{"formula": "N(CH3)2 adsorbed on Al/Rh-terminated RhAl(110) precovered with 5.9 P per nm²", "case": "1.01 nm² cell", "xc": "RPBE//rev-vdW-DF2", "remark": "the same calculation in rev-vdW-DF2 missed its lab check on clean surfaces; the surface itself rearranges", "formation energy (against CH4(g), NH3(g) and H2(g)) [eV]": 2.45, "change in adsorption energy from the clean surface (positive if weaker) [eV]": -0.11}